Computed values

[SevenNet-0 (machine-learned potential)] Ti₃Mn (space group #221): enthalpy of formation = -0.05 eV per atom
[DFT (PBEsol)] WNbSiGe (space group Pmm2): enthalpy of formation = -0.17 eV per atom